Calculated properties

trigonal MgBaO2 in P3121, trigonal
functional: r2SCAN
strongest Raman line: 165 cm-1
strongest Raman line percent of area: 18
strongest Raman line efficiency: 26 ×10⁻⁹ per cm per sr
total Raman efficiency: 150 ×10⁻⁹ per cm per sr
mean electronic permittivity: 3.40

K2TiO3 in Cmcm, at 300 K
functional: r2SCAN
median speed (heat carriers along the worst direction): 2.2 km/s
median lifetime (heat carriers along the worst direction): 1.6 ps